Relaxed structures from a DFT study of Al on Si's site near the interface of Si3N4 on the polar faces of Al0.25Ga0.75N

They can include metastable forms and reference structures, such as a clean host or a free molecule. Learned potentials proposed many of the starting structures, and made any amorphous part.

A periodic cell (Al21Ga55H21N146Si49, charge +1), relaxed in HSE06:
292
Lattice="11.4786 0 0 -0.4415 11.4701 0 -0.3003 -0.2072 23.7841" pbc="T T T"
H 7.271 10.337 0.021
N 10.187 1.205 0.472
N 0.029 6.633 0.526
N 9.158 4.422 0.685
N 6.984 1.99 0.808
N 3.839 2.712 0.832
N 6.07 5.039 0.762
N 2.115 8.901 0.84
N 10.553 9.686 0.824
N 4.297 11.076 0.768
N 0.734 3.501 0.932
N 8.291 7.379 0.918
N 5.229 8.044 0.915
N 1.63 0.433 1
N 3.075 5.794 1.001
N 7.459 10.426 1.007
Ga 8.741 2.507 1.234
Ga 10.127 7.856 1.328
Al 9.24 10.978 1.317
Ga 6.537 0.285 1.43
Ga 3.382 0.904 1.447
Al 0.37 1.705 1.386
Ga 5.684 3.2 1.403
Ga 10.947 4.86 1.401
Ga 7.824 5.58 1.444
Ga 1.751 7.059 1.379
Al 0.822 10.175 1.424
Ga 2.534 4.052 1.458
Al 4.766 6.274 1.46
Ga 6.978 8.637 1.545
Ga 3.892 9.332 1.499
N 9.217 10.935 3.236
N 0.35 1.736 3.301
N 8.787 2.516 3.254
N 10.949 4.852 3.323
N 10.095 7.843 3.291
N 0.855 10.078 3.325
N 6.518 0.207 3.375
N 3.484 0.953 3.388
N 5.655 3.323 3.361
N 2.574 4.058 3.413
N 7.811 5.55 3.368
N 4.809 6.328 3.373
N 1.725 7.11 3.369
N 3.888 9.322 3.421
N 6.937 8.613 3.452
Ga 1.68 0.443 3.938
Ga 6.995 2.015 3.929
Al 3.031 5.827 3.933
Ga 10.533 9.647 3.93
Ga 10.081 1.237 3.951
Ga 3.901 2.757 3.994
Ga 0.789 3.52 3.959
Ga 9.191 4.287 3.954
Al 6.08 5.055 3.978
Ga -0.048 6.607 3.997
Ga 8.322 7.342 3.977
Al 5.207 8.08 4.016
Al 2.133 8.854 3.999
Ga 7.444 10.433 3.971
Ga 4.341 11.142 4.04
N 1.691 0.455 5.903
N 10.089 1.224 5.902
N 6.981 1.956 5.903
N 3.888 2.746 5.935
N 0.769 3.54 5.92
N 9.243 4.298 5.905
N 6.098 5.042 5.863
N 2.991 5.841 5.855
N -0.037 6.558 5.946
N 8.329 7.358 5.914
N 5.185 8.125 5.895
N 2.157 8.848 5.899
N 10.531 9.649 5.881
N 7.417 10.452 5.923
N 4.363 11.126 5.989
Al 6.543 0.211 6.532
Ga 8.755 2.497 6.515
Ga 5.664 3.256 6.534
Ga 2.561 4.047 6.523
Al 10.976 4.798 6.521
Ga 7.867 5.556 6.498
Ga 4.767 6.318 6.52
Al 1.715 7.091 6.496
Ga 10.106 7.871 6.533
Ga 6.97 8.641 6.504
Al 3.889 9.361 6.525
Ga 9.205 10.913 6.545
Ga 3.449 0.96 6.57
Ga 0.378 1.734 6.558
Ga 0.825 10.14 6.553
N 6.533 0.211 8.438
N 10.988 4.785 8.42
N 7.822 5.549 8.435
N 1.723 7.089 8.386
N 6.941 8.621 8.45
N 3.918 9.324 8.416
N 3.421 0.995 8.531
N 0.414 1.696 8.53
N 8.754 2.497 8.458
N 5.627 3.279 8.495
N 2.607 4.002 8.487
N 4.821 6.31 8.48
N 10.101 7.905 8.476
N 0.843 10.184 8.524
N 9.209 10.909 8.496
Ga 9.195 4.305 9.026
Al 6.104 5.028 9.05
Ga -0.044 6.597 9.024
Ga 8.309 7.354 9.014
Al 5.22 8.085 9.028
Ga 10.085 1.23 9.107
Ga 6.979 1.993 9.088
Al 3.894 2.752 9.101
Ga 0.838 3.51 9.127
Ga 3.017 5.808 9.09
Ga 2.151 8.851 9.108
Ga 7.424 10.403 9.081
Ga 4.308 11.128 9.064
Al 1.713 0.448 9.167
Ga 10.555 9.687 9.188
N 6.127 4.995 10.948
N 8.34 7.374 10.925
N 5.21 8.077 10.918
N 3.901 2.757 11.009
N 9.193 4.308 10.953
N 2.964 5.831 11.047
N -0.02 6.635 10.95
N 7.43 10.404 11.046
N 4.264 11.039 11.007
N 1.685 0.446 11.094
N 10.068 1.29 11.053
N 7.037 1.974 11.063
N 0.819 3.492 11.132
N 2.175 8.797 11.079
N 10.555 9.747 11.209
Ga 10.964 4.86 11.522
Ga 6.466 0.159 11.585
Al 0.351 1.703 11.647
Al 8.786 2.573 11.575
Ga 5.672 3.222 11.615
Ga 7.862 5.614 11.578
Ga 4.784 6.266 11.551
Ga 10.095 7.893 11.598
Ga 6.983 8.59 11.559
Al 3.924 9.257 11.597
Ga 3.474 0.954 11.705
Al 1.665 7.065 11.672
Ga 9.132 11.02 11.746
Ga 2.604 4.044 11.766
Ga 0.938 10.109 11.856
H 0.238 1.522 13.23
H 3.713 1.116 13.289
N 6.11 0.018 13.423
N 8.94 2.942 13.383
N 6.975 8.272 13.45
N 10.79 5.195 13.452
N 8.07 5.763 13.498
N 5.003 6.097 13.457
N 9.986 7.803 13.493
N 1.394 7.135 13.554
N 4.053 8.679 13.554
N 5.58 3.132 13.748
N 2.97 4.254 13.681
N 9.032 -0.002 13.804
N 1.566 9.816 13.811
H 6.556 3.383 13.943
H -0.027 4.528 13.871
Si 9.149 4.56 13.93
H 4.258 9.613 13.943
Si 8.39 7.405 14.007
Si 5.486 7.615 14.04
Si -0.223 6.831 14.114
Si 4.582 4.644 14.226
H 0.456 2.663 14.309
Si 2.382 8.338 14.315
Si 5.641 1.347 14.447
H 9.331 10.977 14.354
Si 6.971 11.185 14.484
Si 8.855 1.718 14.56
N 0.551 3.403 15.016
Si 0.9 10.599 15.104
N 7.279 1.382 15.15
Si 2.152 3.937 15.152
N 1.54 0.805 15.37
N 10.679 10.658 15.528
N 9.202 4.319 15.6
N 3.337 2.782 15.746
N 8.462 7.853 15.714
N 4.671 0.504 15.763
N 10.11 1.841 15.762
N 5.69 7.656 15.75
N 6.59 10.183 15.787
N -0.39 6.789 15.866
Si 10.611 3.463 16.034
N 4.715 4.843 15.952
N 2.81 8.045 16.006
Si -0.089 0.812 16.129
Si 3.039 1.179 16.122
H 9.035 5.112 16.202
N 1.947 5.272 16.27
Si 7.036 8.593 16.29
Si 9.805 7.586 16.748
Si 4.377 7.944 16.741
N 1.286 10.023 16.74
Si 5.279 10.881 16.778
H 6.441 2.071 16.935
Si 4.565 3.365 16.853
Si 0.48 5.761 17.014
Si 3.446 5.414 17.061
Si -0.361 10.205 17.148
Si 2.512 9.17 17.439
N 4.241 9.593 17.359
N 11.068 4.221 17.474
N 5.707 2.373 17.579
H 6.821 6.049 17.692
N 2.597 1.357 17.772
N 10.3 8.921 17.785
N -0.122 0.324 17.857
N 9.411 6.438 17.949
N 4.068 6.716 17.947
N 6.836 0.134 18.035
N 7.082 8.78 18.002
H 1.93 0.675 18.109
N 3.51 4.012 18.058
N 0.601 6.758 18.441
H 8.734 2.147 18.556
Si 7.939 5.997 18.65
Si 7.368 10.376 18.733
Si 2.703 2.721 18.801
Si 10.06 3.894 18.914
Si 5.887 1.296 19.026
N 9.661 2.215 18.961
N 8.366 4.442 19.215
Si 10.574 6.525 19.238
N 2.118 8.85 19.172
Si 10.38 0.699 19.276
N 8.983 10.69 19.339
Si 10.104 9.313 19.48
Si 6.51 8.134 19.562
Si 4.28 6.293 19.669
N 5 -0.09 19.814
N 1.36 3.033 19.849
Si 1.606 7.278 19.785
N 3.903 2.254 19.912
N 10.964 4.981 19.923
N 5.418 4.91 20.012
N 2.577 5.878 20.109
N 7.504 6.869 20.095
N 4.903 7.932 20.114
N 6.426 2.497 20.237
N 9.888 7.789 20.17
N 6.654 9.753 20.172
N 2.163 0.316 20.323
Si 7.109 4.076 20.307
N -0.024 9.904 20.424
Si 1.726 10.063 20.406
Si 1.162 4.671 20.483
Si 4.913 3.364 20.614
Si 3.794 0.711 20.65
Si 4.793 9.731 20.652
Si 1.161 1.583 20.918
H -0.382 10.714 20.947
N 11.005 0.952 20.997
Si 8.693 7.366 21.333
H 0.154 8.257 21.337
N 0.684 7.389 21.38
N 3.137 9.888 21.517
Si 7.263 10.073 21.777
N 8.357 0.252 22.003
N 7.292 4.39 22.038
H 7.536 0.826 22.221
N 0.801 4.865 22.152
N 9.54 6.019 22.199
N 8.201 8.729 22.189
N 4.129 0.934 22.318
N 9.919 3.015 22.317
N 4.494 3.638 22.258
N 5.532 10.112 22.26
Si 9.755 1.279 22.356
N 1.753 2.231 22.384
H 5.354 6.153 22.4
Si -0.164 6.232 22.478
Si 8.907 4.395 22.686
Si 5.721 4.776 22.792
Si 4.067 10.815 22.804
Si 3.439 2.387 22.893
Al 0.304 3.304 22.891
H 1.884 8.678 23.604
H 10.196 9.457 23.586
H 7.938 7.337 23.693
H 4.964 7.892 23.68

A periodic cell (Al41Ga110H42N292Si99, net moment 1 μB), relaxed in HSE06:
584
Lattice="11.0371 11.4701 0 -11.9201 11.4701 0 -0.3003 -0.2072 23.7841" pbc="T T T"
H -4.18 10.31 0.019
H 7.313 10.322 0.024
N 0.037 6.627 0.524
N -1.717 12.668 0.47
N 9.76 12.676 0.468
N -0.4 18.102 0.534
N -2.289 4.397 0.641
N -2.74 15.879 0.677
N 2.124 8.891 0.845
N -0.914 9.677 0.827
N -7.166 11.069 0.772
N 4.302 11.07 0.767
N -4.916 13.447 0.808
N 6.544 13.447 0.794
N -8.056 14.174 0.84
N 3.386 14.18 0.83
N 0.311 14.992 0.834
N -5.82 16.494 0.766
N 5.639 16.5 0.759
N -1.355 21.153 0.834
N -3.17 7.366 0.912
N -6.233 8.04 0.921
N 5.247 8.036 0.917
N -3.61 18.842 0.923
N 1.684 20.369 0.852
N 0.761 3.496 0.963
N 3.104 5.79 0.981
N -4.003 10.415 1.006
N 7.473 10.42 1.013
N -10.282 11.883 0.977
N 1.196 11.88 0.957
N 2.659 17.274 0.963
Ga -3.168 13.966 1.245
Ga 8.288 13.963 1.249
Ga -1.331 7.851 1.331
Al -2.223 10.966 1.317
Al 9.253 10.962 1.333
Ga -1.777 19.326 1.338
Al 0.421 1.684 1.396
Ga -0.499 4.865 1.399
Ga -3.651 5.572 1.433
Ga 1.789 7.037 1.37
Al 0.841 10.182 1.423
Ga -5.376 11.742 1.424
Ga 6.091 11.739 1.42
Ga -8.549 12.364 1.438
Ga 2.921 12.357 1.437
Al -0.033 13.145 1.353
Ga -6.22 14.658 1.405
Ga 5.239 14.659 1.39
Ga -0.965 16.341 1.395
Ga -4.081 17.042 1.444
Ga 1.348 18.52 1.377
Al 0.402 21.657 1.435
Ga 2.586 4.072 1.478
Al 4.768 6.259 1.457
Ga -4.488 8.628 1.545
Ga 6.989 8.626 1.546
Ga -7.575 9.329 1.501
Ga 3.901 9.321 1.495
Ga 2.136 15.563 1.458
Al 4.318 17.742 1.462
N -2.248 10.935 3.235
N 9.228 10.934 3.242
N 8.352 13.982 3.248
N 0.356 1.736 3.307
N -0.522 4.851 3.319
N -1.375 7.839 3.292
N 0.864 10.072 3.33
N -0.08 13.224 3.27
N -3.121 13.984 3.255
N 5.22 14.789 3.35
N -0.952 16.315 3.308
N -1.815 19.309 3.297
N 0.422 21.538 3.34
N 2.589 4.047 3.428
N -3.651 5.54 3.353
N 4.833 6.326 3.379
N 1.733 7.107 3.371
N -7.578 9.318 3.426
N 3.9 9.317 3.42
N -5.388 11.671 3.373
N 6.085 11.672 3.368
N -8.422 12.42 3.389
N 3.054 12.422 3.382
N -6.249 14.789 3.365
N 2.135 15.522 3.404
N -4.089 17.016 3.368
N 4.386 17.797 3.378
N 1.294 18.579 3.373
N -4.527 8.609 3.452
N 6.951 8.611 3.454
Al 3.046 5.824 3.92
Ga -0.93 9.644 3.93
Ga -10.226 11.908 3.929
Ga 1.247 11.913 3.915
Ga -1.818 12.71 3.941
Ga -4.915 13.48 3.929
Ga 6.555 13.48 3.926
Al 2.6 17.296 3.922
Ga -1.37 21.113 3.938
Ga 0.806 3.517 3.959
Ga -2.273 4.284 3.953
Ga -0.032 6.606 3.996
Ga -3.144 7.338 3.974
Al -6.26 8.077 4.017
Al 5.218 8.074 4.016
Al 2.14 8.848 3.996
Ga -4.021 10.432 3.97
Ga 7.452 10.431 3.972
Ga -7.129 11.14 4.038
Ga 4.345 11.139 4.035
Ga 9.655 12.706 3.955
Ga -8.007 14.219 3.998
Ga 3.462 14.222 3.987
Ga 0.363 14.988 3.964
Ga -2.713 15.755 3.952
Al -5.826 16.523 3.979
Al 5.648 16.521 3.971
Ga -0.472 18.075 3.995
Ga -3.587 18.809 3.98
Al 1.701 20.319 4.003
N 2.559 17.309 5.849
N -1.384 1.224 5.903
N 0.776 3.541 5.921
N -2.228 4.296 5.901
N 3.002 5.842 5.851
N -0.03 6.557 5.945
N -3.141 7.355 5.91
N -6.283 8.125 5.895
N 5.195 8.127 5.895
N -9.311 8.848 5.903
N 2.166 8.849 5.898
N -0.941 9.648 5.881
N -4.052 10.451 5.921
N 7.424 10.453 5.922
N -10.221 11.925 5.901
N 1.255 11.928 5.889
N -1.82 12.694 5.894
N -4.927 13.424 5.903
N 6.547 13.425 5.897
N -8.019 14.215 5.939
N 3.455 14.218 5.928
N 0.335 15.011 5.919
N -2.665 15.768 5.902
N -5.809 16.51 5.864
N 5.669 16.509 5.856
N -0.471 18.026 5.944
N -3.583 18.828 5.916
N -1.383 21.119 5.887
N -7.105 11.125 5.989
N 4.37 11.126 5.984
Ga -2.718 2.496 6.516
Ga 2.571 4.048 6.518
Al -0.493 4.798 6.522
Ga -3.604 5.554 6.498
Ga -6.703 6.316 6.514
Ga 4.776 6.317 6.516
Al 1.725 7.091 6.491
Ga -1.364 7.87 6.533
Ga -4.5 8.641 6.504
Ga 6.977 8.641 6.506
Al -7.581 9.361 6.525
Al 3.896 9.361 6.523
Ga 0.834 10.143 6.545
Ga -2.265 10.914 6.543
Ga 9.211 10.913 6.548
Al -5.368 11.68 6.532
Al 6.107 11.68 6.531
Ga -3.155 13.966 6.513
Ga -6.247 14.725 6.535
Ga 5.228 14.726 6.531
Ga 2.129 15.518 6.521
Al -0.935 16.269 6.524
Ga -4.044 17.025 6.5
Al 1.283 18.56 6.493
Ga -1.805 19.34 6.536
Ga 0.388 1.736 6.556
Ga -10.644 10.142 6.553
Ga -8.463 12.43 6.569
Ga 3.013 12.431 6.562
Ga -0.054 13.205 6.556
N -0.487 4.788 8.418
N -3.651 5.551 8.432
N 1.727 7.093 8.381
N -4.532 8.624 8.448
N 6.947 8.625 8.45
N -7.555 9.326 8.415
N 3.924 9.327 8.413
N -5.381 11.684 8.437
N 6.096 11.685 8.435
N -0.927 16.258 8.42
N -4.091 17.022 8.435
N 1.286 18.563 8.382
N 0.418 1.698 8.528
N -2.722 2.5 8.456
N 2.613 4.006 8.481
N -6.651 6.312 8.473
N 4.829 6.313 8.476
N -1.373 7.909 8.473
N -10.632 10.187 8.524
N 0.847 10.188 8.518
N -2.266 10.913 8.494
N 9.212 10.912 8.498
N -8.495 12.468 8.53
N 2.983 12.469 8.524
N -0.023 13.169 8.526
N -3.16 13.97 8.455
N -6.286 14.752 8.493
N 5.19 14.752 8.489
N 2.171 15.475 8.481
N -1.813 19.378 8.477
Ga -2.279 4.309 9.027
Al -5.372 5.03 9.05
Ga -0.038 6.601 9.023
Ga -3.164 7.358 9.015
Al -6.255 8.087 9.027
Al 5.224 8.087 9.028
Ga -2.72 15.779 9.03
Ga -0.479 18.07 9.026
Ga -3.606 18.828 9.017
Ga -1.39 1.234 9.108
Ga 0.845 3.514 9.128
Ga 3.023 5.812 9.088
Ga -9.323 8.854 9.11
Ga 2.155 8.855 9.107
Ga -4.05 10.406 9.084
Ga 7.427 10.407 9.086
Ga -7.166 11.131 9.065
Ga 4.311 11.131 9.063
Ga -1.831 12.704 9.108
Ga -4.937 13.467 9.092
Ga 6.539 13.467 9.092
Al -8.021 14.227 9.102
Al 3.457 14.226 9.101
Ga 0.403 14.984 9.13
Al -5.812 16.501 9.052
Ga 2.581 17.282 9.089
Ga -0.918 9.692 9.189
Al -10.202 11.921 9.167
Al 1.277 11.921 9.165
Ga -1.36 21.161 9.192
N -5.351 4.998 10.943
N -0.018 6.641 10.946
N -3.137 7.38 10.922
N -6.268 8.083 10.915
N 5.212 8.084 10.915
N -5.791 16.47 10.945
N -0.46 18.11 10.949
N -3.578 18.85 10.925
N -2.283 4.312 10.95
N 2.965 5.841 11.036
N -4.048 10.409 11.047
N 7.43 10.411 11.049
N -7.213 11.045 11.005
N 4.266 11.046 11.003
N -8.017 14.234 11.002
N 3.461 14.234 11.001
N -2.724 15.783 10.953
N 2.522 17.311 11.036
N -1.411 1.294 11.051
N 0.82 3.496 11.125
N -9.302 8.805 11.078
N 2.178 8.805 11.074
N -10.233 11.921 11.09
N 1.245 11.921 11.087
N -1.852 12.764 11.051
N -4.881 13.45 11.062
N 6.596 13.449 11.062
N 0.378 14.966 11.126
N -0.922 9.753 11.208
N -1.364 21.224 11.21
Ga -0.51 4.864 11.522
Ga -0.952 16.335 11.527
Al 0.354 1.708 11.644
Al -2.692 2.578 11.574
Ga -3.619 5.618 11.577
Ga -6.697 6.269 11.555
Ga 4.783 6.271 11.556
Ga -1.382 7.898 11.6
Ga -4.497 8.594 11.562
Ga 6.983 8.595 11.563
Al -7.553 9.263 11.599
Al 3.926 9.263 11.598
Ga -5.455 11.637 11.591
Ga 6.023 11.637 11.593
Al -0.088 13.178 11.644
Al -3.134 14.049 11.577
Ga -6.251 14.698 11.627
Ga 5.227 14.698 11.627
Ga -4.059 17.09 11.582
Ga -1.823 19.369 11.602
Al 1.668 7.071 11.672
Ga -8.444 12.436 11.703
Ga 3.033 12.435 11.703
Al 1.227 18.541 11.675
Ga 2.604 4.057 11.779
Ga -2.348 11.026 11.752
Ga 9.131 11.027 11.753
Ga 2.162 15.527 11.779
Ga -10.538 10.117 11.865
Ga 0.942 10.116 11.861
H 0.236 1.509 13.222
H -0.205 12.979 13.223
H -8.21 12.593 13.286
H 3.265 12.591 13.285
N -2.537 2.946 13.379
N -0.685 5.2 13.448
N -4.507 8.274 13.448
N -5.827 11.497 13.424
N 5.653 11.498 13.426
N -2.979 14.419 13.382
N -3.405 5.767 13.491
N -6.473 6.102 13.453
N 5.01 6.106 13.454
N 1.386 7.158 13.545
N -1.495 7.812 13.492
N 6.976 8.28 13.451
N -1.126 16.672 13.454
N -3.844 17.241 13.497
N 0.944 18.628 13.546
N -1.935 19.286 13.494
N -7.429 8.688 13.552
N 4.053 8.689 13.551
N 2.948 4.284 13.656
N -6.351 14.611 13.73
N 5.127 14.611 13.732
N 2.504 15.75 13.656
N -9.914 9.834 13.816
N 1.571 9.834 13.808
N -2.903 11.478 13.805
N 8.577 11.478 13.807
H -0.02 4.536 13.871
Si -2.328 4.566 13.922
H -7.221 9.62 13.943
H 4.258 9.622 13.941
H -5.381 14.864 13.945
H 6.097 14.867 13.946
Si -2.769 16.039 13.929
H -0.461 16.008 13.877
Si -3.091 7.409 14.002
Si -5.998 7.613 14.038
Si 5.486 7.616 14.04
Si -3.529 18.884 14.007
Si -0.221 6.84 14.11
Si -0.662 18.314 14.113
Si -7.372 16.125 14.213
Si 4.104 16.123 14.214
H 0.453 2.653 14.299
Si 2.378 8.349 14.309
H 0.006 14.123 14.302
Si 1.933 19.82 14.312
H -2.164 10.986 14.357
H 9.315 10.987 14.36
Si -4.526 11.199 14.486
Si 6.954 11.2 14.489
Si -6.313 12.826 14.452
Si 5.169 12.828 14.455
Si -3.081 13.2 14.565
Si 8.399 13.2 14.564
N 0.555 3.393 15.003
N 0.111 14.862 15.006
Si 2.174 3.911 15.122
Si -10.584 10.609 15.112
Si 0.897 10.61 15.102
N -4.659 12.864 15.148
N 6.821 12.866 15.15
Si 1.729 15.38 15.121
N -10.393 12.281 15.377
N 1.086 12.281 15.371
N -0.806 10.659 15.522
N -1.249 22.132 15.537
N -2.278 4.32 15.589
N -2.716 15.792 15.596
N -5.801 7.659 15.749
N -3.025 7.855 15.708
N -8.553 14.221 15.705
N 2.925 14.22 15.705
N -3.459 19.336 15.713
N -1.378 1.844 15.762
N 5.687 7.665 15.751
N -4.898 10.185 15.783
N 6.587 10.192 15.791
N -7.263 11.95 15.766
N 4.22 11.955 15.771
N -1.82 13.314 15.762
N -0.393 6.79 15.862
N -7.224 16.314 15.943
N 4.252 16.312 15.947
N -0.834 18.27 15.866
Si -0.863 3.465 16.014
N -8.683 8.055 16.003
N 2.805 8.054 16
Si -1.304 14.934 16.023
Si -0.094 0.821 16.132
Si -0.538 12.285 16.127
Si -8.896 12.66 16.142
Si 2.581 12.658 16.138
H -2.439 5.111 16.195
H -2.876 16.585 16.201
N 1.496 16.731 16.247
N 1.94 5.259 16.252
Si -4.454 8.595 16.282
Si 7.032 8.602 16.289
Si -1.68 7.585 16.739
Si -7.117 7.939 16.74
Si 4.37 7.939 16.741
N 1.28 10.028 16.739
Si -2.118 19.066 16.749
N -10.201 10.033 16.752
Si -6.216 10.875 16.774
Si 5.267 10.878 16.779
Si -7.389 14.824 16.838
Si 4.084 14.823 16.841
H -5.505 13.537 16.924
H 5.968 13.539 16.933
Si 0.484 5.754 17.002
Si 0.042 17.23 17.003
Si 3.435 5.403 17.053
Si -0.37 10.205 17.14
Si 2.987 16.872 17.051
Si -0.812 21.684 17.155
Si -8.977 9.17 17.446
Si 2.506 9.17 17.437
N -7.245 9.583 17.372
N 4.238 9.586 17.372
N -0.42 4.218 17.457
N -0.854 15.693 17.464
N -6.234 13.84 17.574
N 5.241 13.843 17.584
H -4.681 6.071 17.683
H -5.11 17.529 17.686
N -1.186 8.92 17.774
N -9.331 12.838 17.784
N 2.14 12.833 17.781
N -1.628 20.402 17.796
N -0.148 0.332 17.861
N -2.085 6.434 17.934
N 4.055 6.712 17.943
N -0.589 11.79 17.851
N -2.52 17.914 17.942
N 3.597 18.183 17.945
N -4.407 8.778 17.996
N 7.082 8.786 18.005
N -5.089 11.601 18.026
N 6.396 11.606 18.04
N 3.496 4.016 18.058
N 3.042 15.484 18.057
H -9.873 12.096 18.2
H 1.575 12.099 18.18
N 0.591 6.742 18.442
N 0.156 18.229 18.436
H 8.277 13.615 18.549
Si -3.559 6.01 18.636
H -3.193 13.629 18.557
Si -3.991 17.469 18.642
Si -4.122 10.372 18.722
Si 7.363 10.377 18.738
Si -9.235 14.207 18.798
Si 2.226 14.204 18.791
Si -1.442 3.906 18.881
Si -1.858 15.371 18.9
N -1.845 2.225 18.981
Si -6.035 12.763 19.008
Si 5.447 12.766 19.016
N -2.268 13.69 18.97
N -3.15 4.443 19.188
Si -0.922 6.514 19.226
N -9.382 8.855 19.186
N 2.102 8.854 19.171
N -3.561 15.909 19.192
Si -1.356 17.996 19.227
Si -1.113 0.709 19.271
N -2.511 10.683 19.337
Si -1.561 12.162 19.265
N 8.977 10.697 19.367
Si -1.383 9.306 19.469
Si -1.819 20.785 19.494
Si -4.989 8.135 19.554
Si 6.499 8.13 19.56
Si 4.268 6.283 19.663
Si 3.814 17.762 19.663
N 1.322 3.039 19.833
Si 1.596 7.276 19.783
N -6.94 11.392 19.804
N 4.536 11.406 19.814
N 0.861 14.508 19.828
Si 1.151 18.745 19.786
N -0.573 4.968 19.925
N -8.063 13.751 19.95
N -0.988 16.459 19.928
N 3.378 13.757 19.962
N -6.494 16.381 20.022
N 4.951 16.386 20.021
N 2.564 5.88 20.11
N -3.995 6.87 20.089
N -6.594 7.934 20.108
N 4.892 7.931 20.11
N 2.11 17.341 20.124
N -4.424 18.336 20.092
N -1.598 7.785 20.152
N -4.838 9.757 20.163
N 6.637 9.753 20.171
N -5.505 13.959 20.218
N 5.947 13.975 20.235
N -2.027 19.259 20.174
Si -4.416 4.094 20.276
Si -4.809 15.531 20.289
N -0.039 9.904 20.412
Si -9.755 10.072 20.43
Si 1.705 10.068 20.408
N -9.768 11.791 20.358
N 1.689 11.795 20.353
N -0.475 21.389 20.448
Si 1.122 4.668 20.471
Si 0.681 16.136 20.466
Si -6.697 9.739 20.649
Si 4.77 9.735 20.645
Si -7.011 14.84 20.611
Si 4.433 14.842 20.614
Si -8.129 12.2 20.661
Si 3.322 12.199 20.651
Si 1.184 1.621 20.937
H -0.396 10.714 20.93
Si 0.678 13.073 20.901
N -0.494 1.021 21.035
N -0.938 12.409 20.991
H -0.828 22.181 20.988
Si -2.8 7.393 21.303
H 0.135 8.255 21.327
Si -3.233 18.835 21.317
N 0.677 7.396 21.382
N 0.25 18.84 21.401
H -0.301 19.696 21.355
N -8.337 9.884 21.525
N 3.126 9.892 21.507
Si -4.219 10.092 21.762
Si 7.235 10.051 21.777
N -4.204 4.4 22.019
N -3.55 11.747 22.017
N 7.915 11.691 22.036
N -4.562 15.798 22.029
N 0.778 4.875 22.14
N -1.953 6.049 22.198
N -3.278 8.749 22.174
N 8.18 8.715 22.188
N 0.331 16.3 22.181
N -2.372 17.499 22.21
N -5.94 10.121 22.254
N 5.511 10.127 22.254
H -4.357 12.3 22.322
H 7.111 12.264 22.315
N -7.764 12.403 22.324
N 3.618 12.408 22.329
N -7.381 15.107 22.268
N 4.029 15.118 22.263
Si -1.707 1.182 22.405
N 1.805 2.252 22.383
N -1.557 2.992 22.411
H 5.476 6.138 22.397
H -6.131 6.163 22.406
Si -2.111 12.723 22.374
N 1.215 13.761 22.394
N -1.811 14.503 22.382
Si -0.159 6.242 22.474
Si -0.609 17.711 22.494
Si -2.618 4.49 22.671
Si -2.958 15.874 22.687
Si -7.407 10.817 22.806
Si 4.037 10.82 22.8
Si -6.143 16.217 22.793
Si 5.254 16.251 22.788
Al 0.457 3.334 22.945
Si -8.448 13.859 22.897
Si 2.962 13.875 22.895
Si -0.078 14.819 22.895
H 1.889 8.672 23.609
H -1.26 9.452 23.589
H 1.453 20.155 23.616
H -1.697 20.926 23.596
H -3.522 7.336 23.689
H -6.506 7.886 23.686
H 4.977 7.878 23.682
H -3.964 18.8 23.698
